First-principles data

fluorinated bixbyite In2O3(111), with 10.1 F per nm², recoil ejection of F from the surface, kick along the outward normal to the F atom, which has 1 F-In bond to the surface and is outermost, 1.78 nm² cell at 0 K, one trajectory after a recoil of 4.362 eV by r2SCAN molecular dynamics → peak magnitude of the restoring force acting on the F recoil 2.78 eV/Å, displacement of F along the outward surface normal at the maximum restoring force 0.53 Å, emission angle with respect to the normal at the moment the fluorine escapes the surface 16 degrees, tangential kinetic energy of the fluorine atom as it breaks free of the surface 0.07 eV, substrate kinetic energy as the fluorine atom escapes from the surface 0.21 eV, maximum displacement magnitude among slab atoms when the F recoil has just cleared the surface 0.27 Å